DFT results

| formula | case | method | remark | result |
|---|---|---|---|---|
| silicon-doped wurtzite ZnO (2.08% of the cation sites) with 2.08% compensating cation vacancies | stress-free, one quasi-random Zn46SiO48 cell | r2SCAN meta-GGA | not checked against measurements | static dielectric tensor component ε_11 = ε_22 at constant strain (3 ∥ c) 9.03; ε_33^S (static) 9.97 |
| the reaction CH2CHC* → CHCHC* + H* on Mo(321) | - | harmonic transition-state theory on r2SCAN+rVV10//rev-vdW-DF2 | the same calculation in rev-vdW-DF2 missed its lab check on barriers | log10(k_f/s⁻¹) at 200 °C 7.9; log10(k_f/s⁻¹) at 300 °C 8.8; log10(k_f/s⁻¹) at 400 °C 9.5; log10 of the reverse reaction rate per site in s⁻¹ at unit coverages and 300 °C 3.9 |
| SiGe (space group F-43m) doped with 3.7×10²⁰ cm⁻³ Sb occupying 1.56% of the Ge sublattice | ordered alloy, periodic array of neutral dopants, at the undoped r2SCAN lattice, no spin-orbit coupling | r2SCAN meta-GGA | not checked against measurements | theoretical energy gap of the pure host crystal 0.774 eV |
| body-centred cubic tungsten (100) surface carrying one oxygen adatom per surface cell | 161 Å² surface cell | r2SCAN + Boltzmann transport | this method missed its lab check; the bare face reconstructs in this cell | complement of the specularity parameter, 1 - p (0 for specular scattering) 0.549; excess resistivity × film thickness per surface, thick-film limit 10.68 μΩ cm nm; cross section for diffuse scattering per defect 19.6 Å²; defect contribution to resistivity times film thickness, relative to the clean surface and normalized to 1 defect/nm² 3.82 μΩ cm nm |
| amorphous multicomponent oxide with In, Ga and Zn cations in a mole ratio of 2:2:1 | O atom (neighbours Ga at 1.91 Å (which has 4 O), Ga at 1.96 Å (5 O), Zn at 1.96 Å (5 O), Zn at 2.23 Å (3 O); 3.18 Å from the defect) at interstitial H (charge -1; as H on metal; nearest metals Zn at 1.6 Å, In at 2.0 Å, In at 3.3 Å, Ga at 3.4 Å and In at 3.6 Å) | r2SCAN ΔSCF | not checked against measurements; a learned potential made the glass; usually not the lowest form at this charge; includes a lasting rearrangement of the glass; without the cell's charged background, about 0.2 eV higher per unit of positive charge | ΔE_B(O 1s) with respect to the pristine-film O average 0.52 eV |
| step in which adsorbed CH₂C(O)CCO and adsorbed O react to give adsorbed CHC(O)CCO and adsorbed OH on Ir(211) | - | rev-vdW-DF2 | - | d_TS(C-H), breaking bond 1.51 angstrom; r(H···O) of the newly forming bond in the transition structure 1.19 angstrom; TS imaginary mode frequency with a frozen slab (absolute value) 1441 cm^-1; net adsorbate charge at the transition state from Bader analysis -1.53 e; zero-point energy contribution to the forward activation barrier -0.15 eV |
| aqueous cleavage of the Ti-N bond of Ti(OH)3-NHTi(OH)3 (a cluster model of the oxidised surface of a nitride of Ti) by oxalic acid | 3 further explicit waters, etchant at 1 mol/L, a path on which the metal first binds the new group | ωB97M-V/C-PCM//B3LYP-D4 | this method missed its lab check; the change with temperature is unreliable; rough, as its top isn't a saddle; the metal has fewer neighbors than in many solids, so may react far more easily than its film; the metal may hold too few waters; ωB97M-V's barriers on metals are below measured ones; forms with a further bridge, which can be much lower, were left out | per-bond log10 TST rate (rate in s⁻¹) for 1 M etchant at T = 80 °C 0.7 |
| gaseous CH3OO⁺ | triplet, cation of: methylperoxyl radical | ωB97X-D3(BJ) | the ion is at best metastable | zero-point energy 1.149 eV; lowest harmonic frequency 116 cm^-1; ω_max (harmonic) 3267 cm^-1 |
| Ru(0001), with a full layer of H in fcc hollows | C atom (in C7H20NSi, which has no bond to the surface; bonded to 3 H and Si; C-Si 1.87 Å) of reacted SiMe3(NEt2) (turned into C7H20NSi (with H from the slab, with no bond to the surface)), coverage 0.99 per nm² | PBEsol ΔSCF on r2SCAN+rVV10 geometries | its lab check passed, but had no case like this; other products may be lower; a charge-transfer final state, so the main line may lie higher | E_B(C 1s) (E_F = 0, calibrated to one experimental line) 286.14 eV |
| an adlayer of atomic C on Si-terminated Mo3Si(110) | 1.35 nm² cell | RPBE//rev-vdW-DF2 | not checked against measurements; the surface itself rearranges | adlayer formation energy per adsorbate at 8.9/nm², with gaseous CH₄ and H₂ as reference states 2.34 eV; adlayer formation energy per adsorbate at 9.6/nm², with gaseous CH₄ and H₂ as reference states 2.38 eV; adlayer formation energy per adsorbate at 10.3/nm², with gaseous CH₄ and H₂ as reference states 2.42 eV; adlayer formation energy per adsorbate at 11.1/nm², with gaseous CH₄ and H₂ as reference states 2.43 eV; adlayer formation energy per adsorbate at 12.6/nm², with gaseous CH₄ and H₂ as reference states 2.54 eV |
| Cu-for-Pd substitution in suspended single-layer penta-PdSe₂ | - | HSE06 hybrid DFT | - | stable defect charge q (E_F = midgap) 0.00 e; stable charge state, max. 1 e; most negative thermodynamically stable charge -1 e |
| one In atom on free-standing monolayer 1H-MoS2 with three empty S columns about one ring | - | HSE06+rVV10 on r2SCAN+rVV10 geometries | the same calculation in r2SCAN+rVV10 missed its lab check | E_bind at the most favourable binding site, free-atom reference, positive when bound 3.47 eV; relative energy of the permeation transition state (reference: isolated atom) -1.63 eV; energy at the most stable site relative to an adatom on the pristine sheet -1.98 eV; E_TS for penetration vs. adatom on the pristine sheet -0.14 eV |
| F⁺ fragment ion production via e⁻ + CF₂CFCF₂ → CF₂CFCF + F⁺ + 2e⁻ in the gas phase | parent molecule: pentafluoroallyl radical | ωB97M-V//ωB97X-D3(BJ) | not checked against measurements | 0 K thermochemical threshold energy 21.76 eV |
| phosphorus at the coincidence-lattice interface of copper (111) with the nitrogen-terminated (0001) face of WC-type TaN | substituting on the most open Cu site, one solute atom per 0.66 nm², matched at 4:3 surface cells, rotated by 30°, TaN strained by -0.6% and -0.6% | r2SCAN meta-GGA | not checked against measurements; an idealized interface, with no sites tried inside the TaN | solute segregation energy, referenced to a substitutional site in bulk Cu (negative values favour segregation) 0.21 eV |
| [Zn(CH₄N₂O)(H₂O)₅]2+ in water | octahedral, singlet, ligand bound by 1 carbonyl O; ligand, in any protonation state: urea | B3LYP-D4/C-PCM with no outer waters | - | bond length from Zn to the ligand's carbonyl O 2.046 Å; shortest Zn–O_w bond distance 2.130 angstrom; longest Zn–OH2 bond length 2.163 angstrom |
| amorphous In-Ga-Zn oxide (In:Ga:Zn = 2:1:1) | H atom (neighbours Ga at 1.63 Å (which has 3 O), Ga at 1.79 Å (4 O); nearest O at 2.41 and 2.48 Å) at an O vacancy holding one H (charge -1; as H on metal; the missing O was bonded to 2 Ga and 1 Zn; nearest metals Ga at 1.7 Å, Ga at 1.9 Å, Zn at 2.4 Å, Ga at 2.6 Å and Ga at 3.7 Å) | r2SCAN meta-GGA | such values missed their lab check, which had only other elements; a learned potential made the glass; the structure isn't a minimum in HSE06; metals trap two of the electrons, and in HSE06 such forms are almost never as stable as charge +1 | C_Q(²H) 0.093 MHz; EFG asymmetry parameter η 0.06 |
| free-standing TiO₂ in the rutile structure (P42/mnm, (001) slab, thickness = 10 cation layers) | in-plane lattice relaxed, with areas as cut, bare | LDA on r2SCAN+rVV10 geometries | not checked against measurements | specific surface energy (mean of both faces) 1.57 J/m^2; magnitude of the vacuum-level offset between the two faces 0.00 eV |
| zinc-blende CdS | chromium interstitial | r2SCAN meta-GGA | - | minimum Cr–S interatomic distance in charge state +3 2.30 angstrom; minimum Cr–S interatomic distance in charge state +2 2.39 angstrom |
| gaseous Co(SiH2Cl)Cl | - | PW6B95-D3(BJ)//ωB97X-D3(BJ) | - | energy of the doublet relative to the quartet 21.4 kJ/mol |
| amorphous InGaZnO4 of low density (5.53 g/cm³) | O atom (bonded to 4 Zn; to 5 Zn without the defect; 3.47 Å from the defect) at an O vacancy (charge +2; the missing O was bonded to 1 In, 1 Ga and 1 Zn; nearest metals Ga at 1.8 Å, Zn at 1.8 Å, In at 2.2 Å, Zn at 2.8 Å and Zn at 3.3 Å) | HSE06 on r2SCAN geometries | such values missed their lab check; a learned potential made the glass | C_Q(¹⁷O) 3.51 MHz |
| wurtzite-type CoO(0001) surface with a bridging OH coverage of 5.7 nm⁻² (model of the native oxide of Co) | HfCl4 adsorbed on a full inhibitor layer of acetylacetone (enol) (bound by Hacac + OH* → C5H7O2* + H2O; 2.8 per nm²), 1.40 nm² cell, gas at 10 Pa | transition-state theory on rev-vdW-DF2//r2SCAN+rVV10 | not checked against measurements; this method nearly closes the oxide's gap; with estimated vibrations | log10 θ_eq of the intact molecule at 250 °C, neglecting reactions 0.0 |
| gas-phase dissociative ionization e⁻ + SiH2(tBu) → SiH2⁺ + tBu + 2 e⁻ | - | CCSD(T)//ωB97X-D3(BJ) | not checked against measurements | 0 K thermochemical threshold energy 11.47 eV |
| reaction of NH₃ with SiH₂(SiH₃)₂ in water to give SiH₂(NH₂)(SiH₃) and SiH₄ | undissociated molecules at 1 mol/L in pure water, no explicit solvent | DLPNO-CCSD(T)/CBS//B3LYP-D4 plus ωB97M-V/SMD solvation | checked against only a few measurements | free-energy change ΔG from reactants to products at 25 °C -27.5 kJ/mol |
| gas-phase reaction HfCl4 + Si(OH)(OSiH3)3 → Hf(OH)Cl3 + SiCl(OSiH3)3 | second reactant: a molecular model of a lone silanol; surface modeled: silica | transition-state theory with Eckart tunneling on ωB97M-V//ωB97X-D3(BJ) | not checked against measurements; another of the model's groups binds in the highest saddle, which may lie too low; overstated, as the saddle lies below the reactants | log10 k at 100 °C (high-pressure limit, k in cm³ molecule⁻¹ s⁻¹) -18.9; log10 k at 200 °C (high-pressure limit, k in cm³ molecule⁻¹ s⁻¹) -18.5; log10 k at 300 °C (high-pressure limit, k in cm³ molecule⁻¹ s⁻¹) -18.2; log10 k at 400 °C (high-pressure limit, k in cm³ molecule⁻¹ s⁻¹) -18.0 |